DFT results

- YSc4N5 in I4/m, (100) surface, 7.2 Å film: PET-MAD-S 1.6+D3(BJ) (machine-learned potential) surface energy γ 2.08 J/m^2
- GaAl3P3Bi in #160: DFT (PBEsol) formation enthalpy -0.29 eV atom⁻¹
- Sr2Ag2PBi in P3m1, (11-20) surface, 6.9 Å film: HSE06 hybrid DFT E_vac − E_CBM 2.72 eV
- BaLaAs in #69: r²SCAN+SOC calculated band gap 0.00 eV
- Cd3Hg3S4Se2 in #156: HSE06 hybrid DFT (remark: doubtful) calculated largest gap near E_F 0.680 eV
- IrPTe in P21/c, (001) surface, 12.1 Å film: r2SCAN meta-GGA ionization potential 4.88 eV
- Hf2Ge in #140, Nb_Hf center, 1 of 16 replaced: DFT (PBEsol) DOS within ~0.4 eV of E_F 0.428 states/eV per atom
- Ti6CN2 in P42/mnm, (001) surface, 9.1 Å film: mBEEF DOS within ~0.2 eV of E_F 0.820 states/eV per atom
- YPt5Al2 in #139, (100) facet, 8.1 Å thick layer: optB88-vdW DOS within ~0.2 eV of E_F 0.425 states/eV per atom
- Sc2PBi in R-3m: r2SCAN meta-GGA formation enthalpy -1.24 eV atom⁻¹
- CaY2Zn2 in #127: r2SCAN meta-GGA calculated band gap 0.00 eV
- GdBi2O4Cl in #123, Te_Cl center, 1 of 4 replaced: r2SCAN meta-GGA cell spin magnetic moment 28.99 Bohr magnetons, maximum local spin moment 6.881 Bohr magnetons